Calculated properties

PBEsol run on GaAl2PAs2 [I-4m2] (remark: without LO-TO splitting) finished: top zone-centre optical mode = 413 1/cm
HSE06 run on AuNi5 [P4/mmm] (remark: doubtful; without LO-TO splitting) finished: top zone-centre optical mode = 463 1/cm
HSE06 run on HgAgNaGeSSe3 [P1], -2% biaxial strain in the (010) plane (remark: without LO-TO splitting) finished: top zone-centre optical mode = 373 1/cm
r2SCAN run on SnPb5S4Se2 [P-3m1], +1.2% biaxial strain in the (11-20) plane (remark: without LO-TO splitting) finished: top zone-centre optical mode = 225 1/cm